DFT results

1. clean (110) facet of W, tetrakis(tert-butoxo)hafnium adsorbed on a full inhibitor layer of butylphosphonic acid (bound by BuPO3H2 → PC4H10O3* + ½ H2; 5.4 per nm²), less one molecule per cell,, 1.48 nm² surface unit cell: rev-vdW-DF2//r2SCAN+rVV10 (remark: not checked against measurements; the reference layer relaxed to a lower form) molecular adsorption energy (negative if bound) -0.68 eV
2. clean (0001) facet of Ru, RuO4 adsorbed on a full inhibitor layer of butylamine (bound by BuNH2 → C4H10N* + ½ H2; 2.5 per nm²), less one molecule per cell,, 1.57 nm² surface unit cell: optB88-vdW//r2SCAN+rVV10 (remark: not checked against measurements; a better pose may have been missed; the adsorbed precursor has a lower state, perhaps behind a barrier) molecular adsorption energy (negative if bound) -4.36 eV
3. amorphous SiO2 with 4.1 OH per 100 Å² of surface, Mo(CO)6 adsorbed on a full inhibitor layer of trimethoxy(phenyl)silane (bound by SiPh(OMe)3 + H* → SiC8H11O2* + CH4O; 2.1 per nm²), less one molecule per cell,, 1.45 nm² surface unit cell: ωB97M-V//r2SCAN+rVV10 (remark: not checked against measurements; one patch of a glass that a learned potential made; the reference layer relaxed to a lower form; the slab has a lower form) molecular adsorption energy (negative if bound) -0.76 eV
4. amorphous HfO2 with 6.7 OH per 100 Å² of surface, (cyclopentadienyl)tris(dimethylamido)hafnium adsorbed on a full inhibitor layer of (dimethylamino)trimethylsilane (bound by SiMe3(NMe2) + H* → SiC3H9* + C2H7N; 2.5 per nm²), less one molecule per cell,, 1.19 nm² surface unit cell: rev-vdW-DF2//r2SCAN+rVV10 (remark: not checked against measurements; one patch of a glass that a learned potential made) molecular adsorption energy (negative if bound) -0.96 eV
5. amorphous Al2O3 with 7.2 OH per 100 Å² of surface, MoO2Cl2 adsorbed on a full inhibitor layer of methanethiol (bound by MeSH + OH* → CH3S* + H2O; 4.5 per nm²), 1.11 nm² surface unit cell: HSE06-D3(BJ)//r2SCAN+rVV10 (remark: not checked against measurements; includes a rearrangement of the surface; one patch of a glass that a learned potential made; the slab has a lower form) molecular adsorption energy (negative if bound) -1.40 eV
6. a-Si3N4 surface bearing 4.3 NH2 groups and 4.3 NH groups per nm², tetrakis(tert-butoxo)hafnium adsorbed on a full inhibitor layer of acetylacetone (enol) (bound by Hacac + NH2* → C5H7O2* + NH3; 3.4 per nm²), less one molecule per cell,, 1.16 nm² surface unit cell: ωB97M-V//r2SCAN+rVV10 (remark: not checked against measurements; crowded by its periodic images; one patch of a glass that a learned potential made; the slab has a lower form) molecular adsorption energy (negative if bound) -1.55 eV
7. hydroxylated monoclinic ZrO2 (-111) surface with a bridging OH density of 4.5 nm⁻², tetrakis(dimethylamido)zirconium adsorbed on a full inhibitor layer of (dimethylamino)trimethylsilane (bound by SiMe3(NMe2) + H* → SiC3H9* + C2H7N; 3.0 per nm²), less one molecule per cell,, 1.33 nm² surface unit cell: ωB97M-V//r2SCAN+rVV10 (remark: not checked against measurements; includes a rearrangement of the surface) molecular adsorption energy (negative if bound) -1.48 eV
8. clean (111) facet of Cu, MoCl5 adsorbed on a full inhibitor layer of butylphosphonic acid (bound by BuPO3H2 → PC4H10O3* + ½ H2; 5.4 per nm²), 1.48 nm² surface unit cell: rev-vdW-DF2//r2SCAN+rVV10 (remark: not checked against measurements; the adsorbed precursor is ionized, so this holds only at about one per cell) molecular adsorption energy (negative if bound) -0.75 eV
9. Si(100)-(2×1), with one H on each dimer atom, SiH3(NSi2H6) adsorbed, 1.18 nm² cell: optB88-vdW//r2SCAN+rVV10 (remark: not checked against measurements) molecular adsorption energy (negative if bound) -0.58 eV
10. clean (0001) facet of Co, tricarbonyl(trimethylenemethane)ruthenium adsorbed on a full inhibitor layer of acetic acid (bound by AcOH → C2H3O2* + ½ H2; 6.8 per nm²), 1.47 nm² surface unit cell: optB88-vdW//r2SCAN+rVV10 (remark: not checked against measurements) molecular adsorption energy (negative if bound) -0.58 eV
11. bare Mo(110), H2O adsorbed on a full inhibitor layer of (dimethylamino)trimethylsilane (bound by SiMe3(NMe2) → SiC5H14N* + ½ H2; 2.0 per nm²), 1.54 nm² cell: optB88-vdW//r2SCAN+rVV10 (remark: r2SCAN+rVV10 missed its lab check on layers' densities and losses; includes a rearrangement of the surface) molecular adsorption energy (negative if bound) -0.30 eV
12. 4H-SiC(0001) with each outermost Si atom capped by a single OH, bis(ethylcyclopentadienyl)ruthenium adsorbed, 0.98 nm² surface unit cell: ωB97M-V//r2SCAN+rVV10 (remark: not checked against measurements; on the hexagonally stacked one of this polytype's two terraces) molecular adsorption energy (negative if bound) -0.89 eV